Ti2PBi (P6_3/mmc) | GGA-PBEsol | density of states within about 0.4 eV of the Fermi level: 0.547 states/eV per atom
Al12Ni3CuNb8 (R-3m) | r²SCAN | density of states within about 0.4 eV of the Fermi level: 0.514 states/eV per atom | energy of mixing from Nb2CuAl3 and Nb2NiAl3 in the R-3m structure: 0.477 meV/atom
ordered Hf0.5Ti2.5NbN4 (I4/mmm) | vdW-DF-cx | density of states within about 0.4 eV of the Fermi level: 0.445 states/eV per atom
NiCoZr2 (P2_1/m), aluminum substitutional on cobalt, 25% Al-doped | EV93 | density of states within about 0.4 eV of the Fermi level: 0.817 states/eV per atom
Ti4C3Bi (R-3m), neutral missing bismuth atom, supercell of 32 atoms | r2SCAN+SOC (remark: doubtful: the average over energy may be far from the value at the Fermi level itself, and can even change the other way) | density of states within about 0.4 eV of the Fermi level: 0.518 states/eV per atom
Sn3P4 (R-3m), neutral phosphorus-on-tin antisite (3-fold site), supercell of 28 atoms | GGA-PBEsol | density of states within about 0.4 eV of the Fermi level: 0.307 states/eV per atom
NbBaAs (P4/nmm), neutral barium self-interstitial, supercell of 48 atoms | BEEF-vdW | density of states within about 0.4 eV of the Fermi level: 0.519 states/eV per atom
Al3ZnPd4La2 (C222), barium substitutional on lanthanum, on 1 of 8 sublattice sites | r2SCAN+SOC | density of states within about 0.4 eV of the Fermi level: 0.633 states/eV per atom